compound & space group & system & method & remark & result \\
\hline
HfSiO4 (hafnium orthosilicate) & I4_1/amd & point defect V_Si, N↑ − N↓ equivalent to 4 μB at q = +2 and 3 μB at q = +1, higher-lying local minimum at q = +1 & r2SCAN meta-GGA & the same atoms are lower as another defect; one vibration describes it poorly; such values missed their lab check & effective phonon energy (charge +2, along the +2/+1 configuration coordinate) 21 meV; Huang Rhys factor (charge +1, from the geometry of charge +2) 28; effective phonon energy (charge +1, along the +2/+1 configuration coordinate) 32 meV; emission width at 0 K (electron capture at charge +2) 0.42 eV \\
bare alpha-Al2O3 (0001) & - & N atom (in C2H6N; bonded to 2 C, and to Al of the surface) of the adsorbed product of the step SiMe2(NMe2)2 → SiMe2(NMe2)* + NMe2*, 0.73 nm⁻² coverage & HSE06 ΔSCF on r2SCAN+rVV10 geometries & not checked against measurements; the product may have lower forms & core-level N 1s binding-energy shift (relative to N bonded to 2 C and Si in gaseous SiMe2(NMe2)2) -2.03 eV \\
bare monoclinic ZrO2(-111) & - & C atom (bonded to H, O and 2 C) of intact adsorbed iPrOH, coverage 0.75 per nm² & PBEsol ΔSCF on r2SCAN+rVV10 geometries & its lab check passed, but had no case like this & core-level C 1s binding energy (from the vacuum level of the adsorbate-free surface, calibrated to one measured line) 291.78 eV \\
Co6 cluster adsorbed on clean TiC(100) & - & lowest-energy geometry found, no chemical reaction with the support & r2SCAN+rVV10 & this method missed its lab check; the reference is hcp Co, though this method puts fcc lower & energy per atom relative to the bulk metal 0.96 eV \\
wz-GaN with a cation-site Y concentration of 16.7% & - & biaxially strained (-3%) (0001) film, single Ga40Y8N48 SQS, coherent polarization reversal through the layered hexagonal phase & HSE06 on r2SCAN+rVV10 geometries & - & calculated band gap (at the transition state) 2.49 eV \\
gaseous GaMe2(OPh) & - & - & PBE0-D3(BJ) & - & dipole moment 2.51 D; HOMO energy -6.22 eV; calculated HOMO-LUMO gap 5.55 eV; zero-point energy 437.0 kJ/mol; standard entropy at 298 K 460 J/(mol K); harmonic wavenumber of the strongest infrared band 1310 cm-1 \\
4H-silicon carbide & P6_3mc & point defect W_i & r2SCAN with HSE06 band edges & a lower state may be missing; spin-orbit coupling matters here, and is left out; less sure for a partly filled d or f shell; a charge may not be stable; an unsure finite-size correction; the host's gap may be too narrow & transition level above valence band (+4/+3) 0.23 eV; transition level below conduction band (+4/+3) 2.91 eV \\
ionic dissociation of H3NSO3 in liquid H2O yielding H2NSO3⁻ + H⁺ & - & ligand, in any protonation state: sulfamate & PBE0-D3(BJ)/SMD//B3LYP-D4 with no outer waters and a literature proton hydration energy & the same calculation in ωB97M-V/SMD missed its lab check; the method's mean absolute error on like measurements is 3.8 log units & pKa at 25 °C 1.5 \\
beta-silicon nitride & - & H_i–Mg_Si complex, charge 0, spin 1/2, about Cs symmetry, nucleus: N with 3 Si at 1.74 to 1.77 Å, 2.83 Å from the atom with the most spin, mean of 2 alike & PBEsol on HSE06 geometries & - & isotropic ¹⁴N hyperfine coupling a 4.21 MHz; axial ¹⁴N hyperfine coupling b (A∥ = a + 2b) 5.26 MHz; quadrupole coupling eQVzz/h of ¹⁴N -1.30 MHz; net spin on the atom (in its Voronoi cell) 0.100 electrons \\
dissociation of adsorbed Si2H6 into adsorbed SiH3SiH2 and H on O-precovered Mo(110) (8.0 O atoms per nm²) & - & supercell area of 1.12 nm² & harmonic transition-state theory on RPBE//rev-vdW-DF2 & the layer rearranges into a higher form than its reference, and a lower one may exist & log10 of the reaction probability per collision from the gas (300 °C, if the layer doesn't block it) 0.0 \\
rutile-structured TiO2 with 2 aluminum substituted for titanium and 1 missing oxygen atom per 16 formula units & - & lowest-energy config. found, (101) film strained to match RuO2, s.g. P1, ideal rutile axes, monodomain, 0 K, const. strain & GGA-PBEsol & the same calculation in r2SCAN+rVV10 missed its lab check; the rutile cell can't hold a distortion that may lower it; a very soft mode makes the permittivity uncertain normal to the film; functionals disagree over twofold along one direction; for one orientation of the dopants; the cell is polar, so this may be a frozen ferroelectric's response; undoped rutile TiO2 comes out much too soft & lowest principal static permittivity 66.6; middle principal static permittivity 122; highest principal static permittivity 780 \\
V_Si near the interface of a pseudomorphic Si0.5Ge0.5 epilayer on Si(001) & - & 2.0 Å into the Si from interface 1, at a site bonded to 4 Si, Fermi level at the VBM of Si0.5Ge0.5, against Si & HISS & one site in one model; a nearby site is lower; a lower state of another sort isn't counted; not checked against measurements & formation energy (charge +2) 5.21 eV; formation energy (charge +1) 4.84 eV; formation energy (charge 0) 4.79 eV; formation energy (charge -1) 5.16 eV \\
hexagonal lanthana & P-3m1 & point defect Al_La, charge -1, spin 1/2, about Cs symmetry, nucleus: La with 7 O at 2.34 to 2.88 Å, 3.74 Å from the atom with the most spin & PBEsol on HSE06 geometries & hardly checked against measurements for such a metal; the cell is far too small for this state; the orbital term is left out, and may be large; the isotropic part lacks core polarization & isotropic ¹³⁹La hyperfine coupling a 35.2 MHz; axial ¹³⁹La hyperfine coupling b (A∥ = a + 2b) 5.97 MHz \\
non-crystalline In-Ga oxide of metal composition In:Ga = 1:1 & - & Ga atom (bonded to 4 O; to 5 O without the defect; 2.35 Å from the defect) at interstitial H (charge +1; as a hydroxyl; nearest metals Ga at 2.3 Å, Ga at 2.3 Å, Ga at 2.5 Å, Ga at 2.9 Å and In at 3.2 Å) & HSE06 on r2SCAN geometries & such values missed their lab check; a learned potential made the glass & quadrupole coupling C_Q of ⁷¹Ga -14.2 MHz \\
ZrO2 (polar orthorhombic Pca2₁) doped with Ga on 6.25% of the cation sublattice and charge-balanced by vacancies on 1.56% of O sites & - & (001)-oriented film, ε = 0% (biaxial), one Zr30Ga2O63 special quasirandom structure, monodomain, x1 along the long cell axis, x3 along P referenced to fluorite & GGA-PBEsol & not checked against measurements & elastic constant C11 315 GPa; elastic constant C22 366 GPa; elastic constant C33 373 GPa; elastic constant C23 128 GPa; elastic constant C13 102 GPa; elastic constant C12 128 GPa \\
gas-phase reaction Hdmap → CH3NCH2CH(CH3)OH + CH3 & - & Hdmap: 1-dimethylamino-2-propanol & a collision-limit estimate on PBE0-D3(BJ) with Lindemann falloff & not checked against measurements & log10 of an upper bound on the rate constant in s⁻¹ (300 °C, in 100 Pa of N2) -8.9 \\